Computed values

| formula | symmetry | system | expt. | theory | remark | surface energy σ [J/m²] |
|---|---|---|---|---|---|---|
| GeNi2Si(010) slab | P21/m, No. 11 | 6.8 Å slab | - | SevenNet-l3i5 (machine-learned potential) | - | 1.44 |
| NbP2Ta(010) slab | Pc, No. 7 | 9.4 Å slab | - | DFT-r2SCAN | - | 2.32 |
| Fe(111) slab | Fm-3m, No. 225 | 5.9 Å slab | Fe (phase not stated): mean surface energy = 2.1 J/m² (generally measured just below melting point) | EAM (force field) | - | 1.43 |
| Mo5Ti(100) slab | P2/m, No. 10 | 10.9 Å slab | - | EAM (force field) | - | 2.59 |
| Cd4Te5Zn(11-20) slab | R3m, No. 160 | 9.1 Å slab | - | bond-order (force field) | - | 0.58 |
| AuCu3Sn4 | C2/m | (010) surface, 6.4 Å film | - | DFT (LDA) | doubtful: it includes the strain energy of another functional's geometry | 1.16 |
| AlInP2(010) slab | Pmc21, No. 26 | 20.8 Å slab | - | PET-OMat-S+D3(BJ) (machine-learned potential) | - | 0.84 |
| MgCdZn2O4 | P3m1 | (11-20) surface, 5.0 Å film | - | DFT (LDA) | doubtful: it includes the strain energy of another functional's geometry | 1.35 |
| FeSi-type OsSi | P213 | (001) surface, 12.0 Å film | - | PET-MAD-S 1.6 (machine-learned potential) | - | 3.14 |
| AlInS3(11-20) slab | R3c, No. 161 | 6.4 Å slab | - | DFT-PBEsol | doubtful: it includes the strain energy of another functional's geometry | 0.55 |
| CaB6 | Pm-3m | (110) surface, 5.9 Å film | - | PET-OMat-S+D3(BJ) (machine-learned potential) | - | 3.11 |
| Cd4HgTe5(100) slab | Imm2, No. 44 | 9.2 Å slab | - | PET-OMat-S (machine-learned potential) | - | 0.17 |
| PdPtTe2(001) slab | C2/m, No. 12 | 6.8 Å slab | - | DFT-PBEsol | doubtful: it includes the strain energy of another functional's geometry | 0.79 |
| FePd(11-20) slab | R-3m, No. 166 | 5.4 Å slab | - | DFT-PBE | - | 1.64 |
| AlB2-type ScB2 | P6/mmm | (11-20) surface, 10.9 Å film | - | MACE-MPA-0 (machine-learned potential) | - | 2.88 |
| AsGaInP(11-20) slab | R3m, No. 160 | 10.4 Å slab | - | PBEsol+D3(BJ) | doubtful: it includes the strain energy of another functional's geometry | 0.95 |
| TiCoSi | Pnma | (001) surface, 10.3 Å film | - | DFT-PBE | - | 2.69 |
| GeSnTe2(11-20) slab | C2/m, No. 12 | 8.6 Å slab | - | PET-OMAD-S (machine-learned potential) | - | 0.30 |
| PdNiGeSi | Pmn21 | (100) surface, 3.4 Å film | - | DFT-PBE | doubtful: it includes the strain energy of another functional's geometry | 1.37 |
| Ge2NiTi(010) slab | Pmn21, No. 31 | 11.5 Å slab | - | DFT-PBE | doubtful: it includes the strain energy of another functional's geometry | 1.11 |
| Ti4C3N | R-3m | (11-20) surface, 6.0 Å film | - | PET-OMAD-S (machine-learned potential) | - | 3.63 |
| HfTiO4 | P21 | (001) surface, 5.0 Å film | - | DFT-PBEsol | - | 2.51 |
| Co2Si2TaTi(100) slab | Pmn21, No. 31 | 3.6 Å slab | - | DFT-PBE | doubtful: it includes the strain energy of another functional's geometry | 2.32 |
| Al3N4Y(11-20) slab | P3m1, No. 156 | 8.2 Å slab | - | DFT-PBE | - | 1.09 |